Calculated properties

Nb4BPTe2 (P-3m1), -1.5% biaxial strain in the (0001) plane | PET-OMat-S (machine-learned potential) | energy relative to the unstrained cell: 4.778 meV/atom | mean in-plane stress, positive in tension: -2.839 GPa
TiMoTe₄ (C2/m) | rev-vdW-DF2 | volume: 25.9 Å³/atom
Ge2SbGaTe5 (P3m1), P3m1 order with 40% unlike pairs | DFT-LDA | density of states within about 0.4 eV of the Fermi level: 0.388 states/eV per atom
NdFeS3 (Pm-3m) | PET-OMat-S (machine-learned potential) | formation energy: -0.91 eV/atom